According to r2SCAN, TaO2 (I41/a) (at 300 K) has a cubic forces at classical thermal displacements percent of harmonic of 15 and a four phonon percent of heat carrying phonons scattering of 5.